Computed values

Task: estimate the PBEsol result for a neutral interstitial F atom (F_i) in wurtzite AlP (in the aluminum-rich limit, using a cell of 36 atoms).
Answer: formation enthalpy -2.02 eV

Q: What does PBEsol give for a neutral Mg antisite on the Zn site (Mg_Zn) in ordered Mg0.75Zn0.25O (R-3m, #166) (32-atom supercell, referenced to the pure elements)?
A: The formation enthalpy is -2.92 eV.

Task: estimate the LAK result for a neutral missing Na atom (v_Na) (next to 4 Ag, 1 Se and 4 Te) in ordered NaAgSe0.25S0.25Te0.5 (I4mm, #107) (24-atom supercell, referenced to the pure elements) (remark: doubtful: it includes the strain energy of another functional's geometry).
Answer: formation enthalpy 2.02 eV

Q: What does PBEsol give for a neutral Ti-on-Ta antisite in TiTaO4 (Cmmm) (24-atom cell, from the pure elements)?
A: The formation enthalpy is -1.47 eV.

Q: What does PBE give for a neutral interstitial Cu atom (Cu_i) in ordered Ge0.1Si0.9 (Cm, #8) (in the silicon-rich limit, using a cell of 30 atoms) (remark: doubtful: it includes the strain energy of another functional's geometry)?
A: The formation enthalpy is 1.59 eV.

Task: estimate the PBEsol result for a neutral missing Ta atom (v_Ta) in TaNb2CN2 (P3m1, #156) (24-atom supercell, referenced to the pure elements).
Answer: formation enthalpy 4.47 eV

Task: estimate the PBEsol result for a neutral Si vacancy (next to 2 C) in Si3CGe2 (Cm) (30-atom cell, from the pure elements).
Answer: formation enthalpy 1.97 eV

Task: estimate the PBE result for a neutral missing N atom (v_N) (next to 3 Al and 3 Y) in YInAlN3 (P3m1, #156) (24-atom supercell, referenced to the pure elements).
Answer: formation enthalpy 3.61 eV

Task: estimate the PBEsol result for a neutral Si vacancy (next to 2 Co and 2 Ni) in CoNi2Si6 (Immm) (36-atom cell, from the pure elements).
Answer: formation enthalpy 2.05 eV

Task: estimate the MACE-MPA-0 (machine-learned potential) result for a neutral C vacancy (next to 1 Hf and 5 Ta) in HfTaCN (P1) (24-atom cell, from the pure elements).
Answer: formation enthalpy 1.17 eV

Q: What does PBEsol give for a neutral interstitial H atom (H_i) in Ti2AlN (P6_3/mmc, #194) (32-atom supercell, referenced to the pure elements) (remark: doubtful: it includes the strain energy of another functional's geometry)?
A: The formation enthalpy is -0.08 eV.

Q: What does SCAN give for a neutral missing Al atom (v_Al) (site 2 of 3) in Al2O3 (R-3, #148) (in the aluminum-rich limit, using a cell of 40 atoms) (remark: doubtful: it includes the strain energy of another functional's geometry)?
A: The formation enthalpy is 13.71 eV.

Task: estimate the PBE result for a neutral Al antisite on the In site (Al_In) in ordered In0.5Al0.5N (P3m1, #156) (36-atom supercell, referenced to the pure elements).
Answer: formation enthalpy -3.20 eV

Task: estimate the PBE+D3 result for a neutral interstitial Cu atom (Cu_i) in GaGeTe (R-3m, #166) (24-atom supercell, referenced to the pure elements) (remark: doubtful: it includes the strain energy of another functional's geometry).
Answer: formation enthalpy 1.49 eV

Task: estimate the LDA result for a neutral missing S atom (v_S) in ZrSSe (P3m1, #156) (27-atom supercell, referenced to the pure elements) (remark: doubtful: it includes the strain energy of another functional's geometry).
Answer: formation enthalpy 3.52 eV

Task: estimate the PET-OMat-S (machine-learned potential) result for a neutral missing Sn atom (v_Sn) (next to 6 Se) in ordered SnS0.5Se0.5 (R-3m, #166) (32-atom supercell, referenced to the pure elements).
Answer: formation enthalpy 0.61 eV

Task: estimate the r2SCAN result for a neutral Si antisite on the Ge site (Si_Ge) (site 2 of 2) in ordered Si0.5Ge2.5N4 (I-4, #82) (28-atom supercell, referenced to the pure elements) (remark: doubtful: it includes the strain energy of another functional's geometry).
Answer: formation enthalpy -2.59 eV

Task: estimate the PBE+D3(BJ) result for a neutral missing Te atom (v_Te) (site 4 of 7) in ordered W0.25Mo0.75S0.25Te1.75 (Pm, #6) (48-atom supercell, referenced to the pure elements).
Answer: formation enthalpy 2.85 eV

Task: estimate the LDA result for a neutral missing Nb atom (v_Nb) in BaTaNb2O6 (Amm2, #38) (30-atom supercell, referenced to the pure elements) (remark: doubtful).
Answer: formation enthalpy 0.28 eV

Q: What does PBE give for a neutral missing Ge atom (v_Ge) in ordered CoGe0.25Si0.75 (R3, #146) (32-atom supercell, referenced to the pure elements)?
A: The formation enthalpy is 1.70 eV.

Q: What does PBEsol give for a neutral Si antisite on the Co site (Si_Co) in fluorite-type CoSi2 (in the silicon-rich limit, using a cell of 24 atoms) (remark: doubtful: it includes the strain energy of another functional's geometry)?
A: The formation enthalpy is 0.33 eV.

Task: estimate the MACE-MPA-0 (machine-learned potential) result for a neutral Se antisite on the Te site (Se_Te) (next to 1 Ti and 2 Zr) in a sheet of ordered Zr0.5Ti0.5SeTe (36-atom supercell, referenced to the pure elements).
Answer: formation enthalpy -0.53 eV

Task: estimate the PET-OMAD-S (machine-learned potential) result for a neutral S vacancy (site 1 of 3) in NbMo2S3Se3 (P3m1) (36-atom cell, from the pure elements) (remark: doubtful: it includes the strain energy of another functional's geometry).
Answer: formation enthalpy 2.79 eV

Q: What does SevenNet-l3i5 (machine-learned potential) give for a neutral missing Ti atom (v_Ti) (next to 6 Al, 4 Ga and 2 Ti) in TiGaAl (I4_1md, #109) (24-atom supercell, referenced to the pure elements)?
A: The formation enthalpy is 1.79 eV.

Q: What does PET-OMat-S+D3(BJ) (machine-learned potential) give for a neutral missing Nb atom (v_Nb) in NbFeSb half-Heusler (24-atom supercell, referenced to the pure elements)?
A: The formation enthalpy is 3.25 eV.

Q: What does r2SCAN give for a neutral Ti vacancy in TiNbB4 (P6/mmm) (24-atom cell, from the pure elements)?
A: The formation enthalpy is 3.95 eV.

Task: estimate the r²SCAN+rVV10 result for a neutral Hf vacancy in HfZrO4 (I41/a) (24-atom cell, from the pure elements) (remark: doubtful: it includes the strain energy of another functional's geometry).
Answer: formation enthalpy 19.02 eV

Task: estimate the PBE result for a neutral missing As atom (v_As) (next to 3 Al and 1 Ga) in GaAl2As3 (Imm2, #44) (30-atom supercell, referenced to the pure elements) (remark: doubtful: it includes the strain energy of another functional's geometry).
Answer: formation enthalpy 3.57 eV

Task: estimate the LDA result for a neutral native Mg interstitial (Mg_i) in MgTiO3 (P-1, #2) (30-atom supercell, referenced to the pure elements) (remark: doubtful: it includes the strain energy of another functional's geometry).
Answer: formation enthalpy 1.41 eV

Task: estimate the PBEsol result for a neutral missing Te atom (v_Te) (site 4 of 4) in BiSbSeTe2 (P1, #1) (30-atom supercell, referenced to the pure elements).
Answer: formation enthalpy 1.62 eV

Task: estimate the PBE+D3(BJ) result for a neutral missing O atom (v_O) (site 1 of 2) in ordered Al1.5Ga0.5O3 (R3, #146) (40-atom supercell, referenced to the pure elements) (remark: doubtful: it includes the strain energy of another functional's geometry).
Answer: formation enthalpy 6.54 eV

Q: What does PBE give for a neutral Ga antisite on the Al site (Ga_Al) in ordered Ga0.6Al0.4As0.4Sb0.6 (Cm, #8) (30-atom supercell, referenced to the pure elements) (remark: doubtful: it includes the strain energy of another functional's geometry)?
A: The formation enthalpy is 0.10 eV.